Formula & Symmetry & System & Theory & Remark & Result & experimental value \\
\hline
InGaSSe & Pm & [100] axis strained uniaxially by +0.75% & PBE+D3(BJ) & - & mean electron effective mass 0.12 electron masses & - \\
lanthanum yttrium oxide & P3m1 & under biaxial strain of -0.5% in the (10-10) plane & SevenNet-l3i5+D3(BJ) (machine-learned potential) & - & energy relative to the unstrained cell 0.161 meV/atom; mean in-plane stress, positive in tension -0.340 GPa & - \\
Ni2PtPd & C2/m & - & GGA-PBEsol & - & shortest distance from Pt to its first shell of neighbours 2.579 Å; longest distance from Pt to its first shell of neighbours 2.666 Å & - \\
CsKCrF6 & P63mc & - & PBE+U & - & formation energy -2.98 eV per atom & - \\
BiSbS3 & C2 & +3.6% biaxial strain in the (100) plane, other dimensions held & GGA-PBE & - & mean electron effective mass 0.43 electron masses & - \\
Ba2NbTiO6 & P4/mmm & under biaxial strain of +2% in the (110) plane & GGA-PBEsol & - & density of states within about 0.2 eV of the Fermi level 0.209 states/eV per atom; energy relative to the unstrained cell 10.65 meV/atom; mean in-plane stress, positive in tension 6.487 GPa & - \\
PdSTe & P3m1 & - & PBE+D3(BJ) & - & volume 19.8 Å³ per atom & - \\
Zr3NbN4 & Cmmm & - & GGA-PBE & - & computed band gap 0.00 eV & - \\
Pb2HfRuO6 & I4/m & -1.2% biaxial strain in the (110) plane & GGA-PBEsol & - & volume 12.6 Å³ per atom & - \\
ordered Ga0.25Al0.75As & Amm2 & [100] axis strained uniaxially by -1.5% & GGA-PBEsol & - & lattice constant a 3.953 Å; lattice constant b 8.025 Å; lattice constant c 11.41 Å; density 4.131 g/cm³; mean distance to the nearest neighbour 2.445 Å; shortest distance from Ga to its first shell of neighbours 2.446 Å & - \\
MgCdCoO3 & P3m1 & - & MACE-MPA-0 (machine-learned potential) & - & elastic constant C44 20.34 GPa & - \\
LaNi4Cu & P-6m2 & - & GGA-PBE & - & density of states within about 0.2 eV of the Fermi level 1.028 states/eV per atom; spin polarisation near the Fermi level -34.08 % & - \\
ordered Hf0.5Ti0.5Si2 & Amm2 & [100] axis strained uniaxially by +1.5% & PET-OMat-S (machine-learned potential) & - & volume 15.5 Å³ per atom & - \\
ScLuAl2O6 & P-3m1 & - & GGA-PBE & - & formation energy -3.30 eV per atom & - \\
YAuO2 & P63/mmc & +1.5% biaxial strain in the (0001) plane & MACE-MPA-0 (machine-learned potential) & - & energy relative to the unstrained cell 4.570 meV/atom; mean in-plane stress, positive in tension 2.836 GPa & - \\
strontium monosilicide & Pnma & - & optB86b-vdW & - & density of states within about 0.2 eV of the Fermi level 0.302 states/eV per atom & - \\
Li4NbAg3O8 & C2/m & on the lattice of Li4NbCu3O8 & GGA-PBEsol & doubtful & density of states within about 0.4 eV of the Fermi level 0.366 states/eV per atom & - \\
Ga2AlAs3 & Cm & - & HSE06@PBE & - & computed band gap 1.17 eV & - \\
rock-salt sodium fluoride & - & - & PET-MAD-S 1.6 (machine-learned potential) & - & formation energy -2.97 eV per atom & formation enthalpy -575.4 kJ/mol (298 K) \\
CdHgCa2S4 & P3m1 & - & GGA-PBE & - & mean electron effective mass 0.15 electron masses & - \\
Na6CdCl8 & Fm-3m & - & WC & - & computed smallest direct gap 4.025 eV & - \\
BaCaHf2O6 & P4/mmm & in the BaCaTi2O6 lattice & r²SCAN & - & mean electron effective mass 0.45 electron masses & - \\
Hf2N2O & Cmc21 & - & GGA-PBEsol & - & bulk modulus 86 GPa & - \\
AgInSTe & I212121 & - & GGA-PBEsol & - & formation energy -0.30 eV per atom & - \\
Li3Ti2Ir3B & R3m & in the Li3Zr2Ir3B lattice & GGA-PBEsol & - & computed band gap 0.00 eV & - \\
NaBaIn2GaP4 & P-42m & [001] axis strained uniaxially by -3% & GGA-PBE & - & volume 28.3 Å³ per atom & - \\
hexagonal CsMgCl3 & P63/mmc & -1.5% biaxial strain in the (0001) plane & GGA-PBE & without LO-TO splitting & highest zone-center phonon frequency 364 cm⁻¹ & - \\
hexagonal diamond silicon & P63/mmc & [1-100] axis strained uniaxially by +1.2% & CHGNet 0.3.0 (machine-learned potential) & - & energy relative to the unstrained cell 0.886 meV/atom; uniaxial stress, positive in tension 1.071 GPa & - \\
Sc3TiAl2O9 & P4/mmm & - & GGA-PBE & doubtful: it includes the strain energy of another functional's geometry & formation energy -2.79 eV per atom & - \\
ordered WS1.5Se0.5 & P-6m2 & - & PBE+D3(BJ) & - & volume 18.0 Å³ per atom & - \\
ordered NiAs0.5Sb0.5 & Cm & - & GGA-PBEsol & - & formation energy -0.30 eV per atom & - \\
Ge3SnTi2O9 & P4/mmm & - & GGA-PBE & - & density 5.207 g/cm³; mean distance to the nearest neighbour 2.097 Å; lattice constant a 3.951 Å; lattice constant c 11.77 Å; mean distance from the Ge site to its 12 nearest neighbours 2.789 Å & - \\